Simulation summary

Within r²SCAN, Li<sub>3</sub>CuSe<sub>2</sub> in No. 72 is found to have a D<sub>calc</sub> of 3.61 g/cm3, an E<sub>compound</sub> − E<sub>competing</sub> phases of 38 meV atom⁻¹ and an E<sub>coh</sub> of 3.35 eV per atom. Within r²SCAN, Hf<sub>3</sub>Ti<sub>2</sub>Pt<sub>3</sub>C in No. 63 is found to have a D<sub>calc</sub> of 13.65 g/cm3, an E<sub>compound</sub> − E<sub>competing</sub> phases of 102 meV atom⁻¹, an E<sub>coh</sub> of 6.88 eV per atom and a DOS at E<sub>F</sub> of 0.73 per eV per atom.